DFT results

Q: What does r²SCAN+rVV10 give for C3H4F3NO in P21/c?
A: The DOS effective mass m_d* of the conduction band is 6.9 m_e, the 300 K effective density of conduction-band states N_C is 4.5e+20 cm⁻³, the energy separation between the two lowest conduction bands is 0.00 eV, the hole effective mass m_h* is 4.1 m_e, the hole density-of-states effective mass is 6.8 m_e and the N_v at room temperature is 4.5e+20 cm⁻³.

Q: What does r²SCAN+U give for BaCo2(AsO4)2 in R-3?
A: The DOS effective mass m_d* of the conduction band is 0.27 m_e, the 300 K effective density of conduction-band states N_C is 3.5e+18 cm⁻³, the energy offset of the next same-spin conduction band is 1.81 eV, the energy offset to the CBM of the other spin channel is 0.16 eV, the hole effective mass m_h* is 15 m_e and the hole density-of-states effective mass is 15 m_e.

Task: estimate the r²SCAN result for CsGaH4 in P42/nmc.
Answer: DOS effective mass m_d* of the conduction band 0.85 m_e, 300 K effective density of conduction-band states N_C 2e+19 cm⁻³, energy separation between the two lowest conduction bands 0.12 eV, hole effective mass m_h* 2.8 m_e, hole density-of-states effective mass 6.8 m_e and N_v at room temperature 4.5e+20 cm⁻³

Q: What does r²SCAN give for RbPaVO5 in C2/c?
A: The DOS effective mass m_d* of the conduction band is 2.2 m_e, the 300 K effective density of conduction-band states N_C is 8.1e+19 cm⁻³, the energy offset of the next same-spin conduction band is 0.12 eV, the energy offset to the CBM of the other spin channel is 0.50 eV, the hole effective mass m_h* is 7.1 m_e and the hole density-of-states effective mass is 6.6 m_e.

Q: What does r²SCAN give for LaMoO4Cl in P21/c?
A: The DOS effective mass m_d* of the conduction band is 4.9 m_e, the 300 K effective density of conduction-band states N_C is 2.8e+20 cm⁻³, the energy separation between the two lowest conduction bands is 0.00 eV, the hole effective mass m_h* is 1.9 m_e, the hole density-of-states effective mass is 2.4 m_e and the N_v at room temperature is 9.2e+19 cm⁻³.

Task: estimate the r²SCAN result for CsNdNb2O7 in Pmc21.
Answer: DOS effective mass m_d* of the conduction band 2.2 m_e, 300 K effective density of conduction-band states N_C 8.2e+19 cm⁻³, energy separation between the two lowest conduction bands 0.02 eV, hole effective mass m_h* 7.4 m_e, hole density-of-states effective mass 7.8 m_e and N_v at room temperature 5.5e+20 cm⁻³

Task: estimate the r²SCAN+U result for AcFePtO6 in P312.
Answer: DOS effective mass m_d* of the conduction band 18 m_e, 300 K effective density of conduction-band states N_C 1.9e+21 cm⁻³, energy offset of the next same-spin conduction band 0.02 eV, hole effective mass m_h* 2.6 m_e, hole density-of-states effective mass 3.7 m_e and N_v at room temperature 1.8e+20 cm⁻³

Task: estimate the r²SCAN+U+rVV10 result for RbTl2CrCl6 in P21/c.
Answer: DOS effective mass m_d* of the conduction band 2.2 m_e, 300 K effective density of conduction-band states N_C 8.1e+19 cm⁻³, energy offset of the next same-spin conduction band 0.00 eV, energy offset to the CBM of the other spin channel 1.18 eV, hole effective mass m_h* 4.6 m_e and hole density-of-states effective mass 5.7 m_e

Q: What does r²SCAN+rVV10 give for Al2SnSe4 in I4/m?
A: The DOS effective mass m_d* of the conduction band is 0.52 m_e, the 300 K effective density of conduction-band states N_C is 9.3e+18 cm⁻³, the energy separation between the two lowest conduction bands is 2.32 eV, the hole effective mass m_h* is 0.89 m_e, the hole density-of-states effective mass is 4.2 m_e and the N_v at room temperature is 2.2e+20 cm⁻³.

Q: What does r²SCAN give for Rb2IF7 in C2/c?
A: The DOS effective mass m_d* of the conduction band is 9.7 m_e, the 300 K effective density of conduction-band states N_C is 7.5e+20 cm⁻³, the energy separation between the two lowest conduction bands is 0.11 eV, the hole effective mass m_h* is 21 m_e, the hole density-of-states effective mass is 25 m_e and the N_v at room temperature is 3.1e+21 cm⁻³.

Task: estimate the r²SCAN result for Sr2Ag(AsO4)2 in C2/m.
Answer: DOS effective mass m_d* of the conduction band 5.2 m_e, 300 K effective density of conduction-band states N_C 3e+20 cm⁻³, energy offset of the next same-spin conduction band 2.32 eV, hole effective mass m_h* 4.0 m_e, hole density-of-states effective mass 4.5 m_e and N_v at room temperature 2.4e+20 cm⁻³

Q: What does r²SCAN give for ordered Rb2Mg0.5Cd0.5Pb in C2/m?
A: The DOS effective mass m_d* of the conduction band is 0.19 m_e, the 300 K effective density of conduction-band states N_C is 2e+18 cm⁻³, the energy separation between the two lowest conduction bands is 0.03 eV, the hole effective mass m_h* is 1.2 m_e, the hole density-of-states effective mass is 1.5 m_e and the N_v at room temperature is 4.7e+19 cm⁻³.

Q: What does r²SCAN give for Li6GeO4Br2 in F-43m?
A: The DOS effective mass m_d* of the conduction band is 0.47 m_e, the 300 K effective density of conduction-band states N_C is 8.1e+18 cm⁻³, the energy separation between the two lowest conduction bands is 2.29 eV, the hole effective mass m_h* is 16 m_e, the hole density-of-states effective mass is 32 m_e and the N_v at room temperature is 4.5e+21 cm⁻³.

Task: estimate the r²SCAN result for SrS3O10 in P21/c.
Answer: DOS effective mass m_d* of the conduction band 0.90 m_e, 300 K effective density of conduction-band states N_C 2.2e+19 cm⁻³, energy separation between the two lowest conduction bands 0.28 eV, hole effective mass m_h* 15 m_e, hole density-of-states effective mass 12 m_e and N_v at room temperature 1e+21 cm⁻³

Task: estimate the r²SCAN result for LiPdF4 in P21/c.
Answer: DOS effective mass m_d* of the conduction band 9.0 m_e, 300 K effective density of conduction-band states N_C 6.7e+20 cm⁻³, energy offset of the next same-spin conduction band 0.00 eV, hole effective mass m_h* 19 m_e, hole density-of-states effective mass 17 m_e and N_v at room temperature 1.8e+21 cm⁻³

Q: What does r²SCAN+U+rVV10 give for TlNiAsBr6 in P312?
A: The DOS effective mass m_d* of the conduction band is 11 m_e, the 300 K effective density of conduction-band states N_C is 8.6e+20 cm⁻³, the energy offset of the next same-spin conduction band is 0.03 eV, the hole effective mass m_h* is 1.9 m_e, the hole density-of-states effective mass is 1.8 m_e and the N_v at room temperature is 5.9e+19 cm⁻³.